Crystal, Symmetry, System, experiment, Functional, Remark, Result
wurtzite ZnSe, P63mc, "ε_[1-100] = -0.75%, uniaxial", "unstrained ZnSe (phase not stated): hole mass 0.6 m_e (300 K, zincblende and wurtzite not distinguished)", r2SCAN meta-GGA, -, "hole mass (harmonic mean over directions) 0.373 m_e; energy relative to the unstrained cell 0.321 meV/atom; uniaxial stress, positive in tension -0.602 GPa"
Mg2SnS4, I-42m, under biaxial strain of +3.6% in the (100) plane, "unstrained Mg2SnS4 (orthorhombic, Pnma): band gap 2.05 eV (approximate)", HSE06 hybrid DFT, -, "calculated smallest direct gap 3.535 eV; energy relative to the unstrained cell 7.472 meV/atom; mean in-plane stress, positive in tension 1.288 GPa"
Pb2SnS3, Pmmn, -0.5% biaxial strain in the (001) plane, -, sX-LDA, -, calculated band gap 0.8 eV
Ag2CdSiS3Te, Cm, "+2.4% (001) biaxial strain, out-of-plane dimension fixed", -, HLE17, -, electron effective mass 0.23 electron masses
HfTaGe, P4/nmm, at 5 GPa, -, DFT (PBEsol), -, volume 17 Å³ per atom
La2AsTe, Cmme, -, -, DFT (PBEsol), -, lowest optical phonon at the zone centre (negative if imaginary) 52.87 cm⁻¹
Cs5KAs2, P-6m2, -, -, DFT (PBEsol), -, density of states within about 0.2 eV of the Fermi level 0.257 states/eV per atom
NaAg3HfTe4, P-43m, -, -, M06-SX, -, volume 33 Å³ per atom
Cu4Ag3In3Sn2, R3m, at the lattice parameters of Au4Ag3In3Sn2, -, r2SCAN meta-GGA, -, density of states within about 0.4 eV of the Fermi level 0.358 states/eV per atom
TiMo2Ni, R-3m, -, -, optB88-vdW, doubtful: it includes the strain energy of another functional's geometry, formation energy 0.2 eV per atom
Ni12AlP3, P4/mmm, -, -, DFT (PBEsol), -, density of states within about 0.4 eV of the Fermi level 0.745 states/eV per atom; shear modulus (Hill average) 93.20 GPa; Young's modulus (Hill average) 245.9 GPa; elastic constant C11 326.8 GPa; elastic constant C12 177.8 GPa; elastic constant C13 177.1 GPa
Sr4Se3, R-3m, -, -, HSE06 hybrid DFT, -, elastic constant C44 17.28 GPa; Poisson's ratio (Hill average) 0.254; longitudinal speed of sound in a polycrystal 3.838 km/s; transverse speed of sound in a polycrystal 2.203 km/s; elastic Debye temperature 223.2 K